{"compound": "monoclinic hafnium oxide", "system": "phosphorus-for-oxygen substitution (P_O), defect charge -1, O site with CN = 3, C1 point symmetry", "method": "HSE06 at r²SCAN's lattice", "average distance between the defect P atom and 2 neighboring Hf atoms [Å]": 2.380}